DFT results

| Compound | Case | Functional | Remark | Result |
|---|---|---|---|---|
| the aqueous cleavage of the Si-Cl bond of Si(SiH3)3-Cl (a cluster model of silicon after a halogen's etch) by F⁻ | 6 further explicit waters, etchant at 1 mol/L, associative path | LC-ωPBE-D3(BJ)/SMD//B3LYP-D4 | this method missed its lab check; the change with temperature is unreliable; rough, as its top isn't a saddle | log10 of the Eyring rate per bond in s⁻¹ (80 °C, 1 mol/L of etchant) 5.3 |
| acidic Sc–O hydrolysis (cluster: Sc(OH)F(H2O)-OSc(OH)2(H2O), model for: Sc2O3, etchant: aq. H3O⁺) | 3 extra explicit H2O, [etchant] = 1 M, hydrolysis pathway | ωB97M-V/C-PCM//B3LYP-D4 | this method missed its lab check; the change with temperature is unreliable; the metal has fewer neighbors than in many solids, so may react far more easily than its film; the metal may hold too few waters; ωB97M-V's barriers on metals are below measured ones; forms with a further bridge, which can be much lower, were left out | log10 of the Eyring rate per bond in s⁻¹ (80 °C, 1 mol/L of etchant) 1.6; log10 of the Eyring rate per bond in s⁻¹ (160 °C, 1 mol/L of etchant) 3.4 |
| water-induced Ge–Ge bond scission in the GeH2(OH)-GeH3 cluster model of germanium in aqueous solution | microsolvated by 3 additional waters, in pure water, direct adduct-free channel | r2SCAN-D4/SMD//B3LYP-D4 | this method missed its lab check; the change with temperature is unreliable; ωB97M-V's barriers for Ge and SiGe are far above those from measured etch rates | log10 of the Eyring rate per bond in s⁻¹ (80 °C, in pure water) -8.8; log10 of the Eyring rate per bond in s⁻¹ (160 °C, in pure water) -6.2 |
| aqueous oxidation of the Si-Si bond of SiH2(OH)-Si(SiH3)(GeH3)2 (a cluster model of SiGe) by HO2⁻ | 3 additional explicit water molecules, 1 M etchant, stepwise oxidation | r2SCAN-D4/SMD//B3LYP-D4 | this method missed its lab check; the change with temperature is unreliable | log10 of the Eyring rate per bond in s⁻¹ (80 °C, 1 mol/L of etchant) 7.9 |
| B–O bond cleavage in B(OH)2-OSi(OH)3 (a borosilicate glass cluster model) by H2SO4 in aqueous solution | 3 additional explicit water molecules, 1 M preassociated etchant, associative pathway | PBE0-D3(BJ)/SMD//B3LYP-D4 | this method missed its lab check; the change with temperature is unreliable | log10 of the Eyring rate per bond in s⁻¹ (80 °C, 1 mol/L of preassociated etchant) 2.2; log10 of the Eyring rate per bond in s⁻¹ (160 °C, 1 mol/L of preassociated etchant) 2.3 |
| aqueous-phase Si–C scission by HF in the Si(CH2SiH3)F2-CH2SiH3 cluster model of SiC or SiCO | 1 M etchant, 3 more waters treated explicitly, associative channel | PBE0-D3(BJ)/SMD//B3LYP-D4 | this method missed its lab check; the change with temperature is unreliable | log10 of the Eyring rate per bond in s⁻¹ (80 °C, 1 mol/L of etchant) -11.7 |
| aqueous cleavage of the Si-O bond of Si(SiH3)3-OH (a cluster model of silicon) by HF with H3O⁺ | reactants plus 3 explicit H2O, preformed etchant complex conc. 1 M, direct non-adduct route | r2SCAN-D4/SMD//B3LYP-D4 | this method missed its lab check; the change with temperature is unreliable | log10 of the Eyring rate per bond in s⁻¹ (80 °C, 1 mol/L of preassociated etchant) 3.7 |
| aqueous cleavage of the Ge-Si bond of Ge(OSiH3)2(SiH3)-SiH3 (a cluster model of SiGe under its native oxide) by F⁻ | 1 M etchant, 3 more waters treated explicitly, associative channel | r2SCAN-D4/SMD//B3LYP-D4 | this method missed its lab check; the change with temperature is unreliable; B3LYP-D4 and ωB97M-V disagree, so the saddle may be misplaced; ωB97M-V's barriers for Ge and SiGe are far above those from measured etch rates | log10 of the Eyring rate per bond in s⁻¹ (80 °C, 1 mol/L of etchant) -8.2 |
| water-induced Ge–Ge bond scission in the Ge(GeH3)F2-GeH3 cluster model of germanium in aqueous solution | microsolvated by 3 additional waters, in pure water, direct adduct-free channel | r2SCAN-D4/SMD//B3LYP-D4 | this method missed its lab check; the change with temperature is unreliable; ωB97M-V's barriers for Ge and SiGe are far above those from measured etch rates | log10 of the Eyring rate per bond in s⁻¹ (80 °C, in pure water) -8.2; log10 of the Eyring rate per bond in s⁻¹ (160 °C, in pure water) -5.9 |
| aqueous oxidation of the Si-H bond of Si(AsH2)(SiH3)(OH)-H (a cluster model of silicon with arsenic) by peracetic acid | concerted oxidation with 3 additional explicit waters, etchant concentration 1 mol L⁻¹ | LC-ωPBE-D3(BJ)/SMD//B3LYP-D4 | this method missed its lab check; the change with temperature is unreliable | log10 of the Eyring rate per bond in s⁻¹ (80 °C, 1 mol/L of etchant) -8.2 |
| acidic Si–O hydrolysis (cluster: Si(OH)3-OSiH3, model for: SiO2, etchant: aq. H3O⁺) | 1 M etchant, 3 more waters treated explicitly, associative channel | LC-ωPBE-D3(BJ)/SMD//B3LYP-D4 | this method missed its lab check; the change with temperature is unreliable; probably too high, as the hydronium must stay beside the bond | log10 of the Eyring rate per bond in s⁻¹ (80 °C, 1 mol/L of etchant) -1.7; log10 of the Eyring rate per bond in s⁻¹ (160 °C, 1 mol/L of etchant) -0.9 |
| aqueous cleavage of the Ti-N bond of Ti(OOH)(OH)2-NHTi(OH)3 (a cluster model of titanium nitride in peroxide) by acid hydrolysis with H3O⁺ | 3 extra explicit H2O, [etchant] = 1 M, hydrolysis pathway | r2SCAN-D4/SMD//B3LYP-D4 | this method missed its lab check; the change with temperature is unreliable; the metal has fewer neighbors than in many solids, so may react far more easily than its film; the metal may hold too few waters; ωB97M-V's barriers on metals are below measured ones; forms with a further bridge, which can be much lower, were left out | log10 of the Eyring rate per bond in s⁻¹ (80 °C, 1 mol/L of etchant) 7.9; log10 of the Eyring rate per bond in s⁻¹ (160 °C, 1 mol/L of etchant) 6.9 |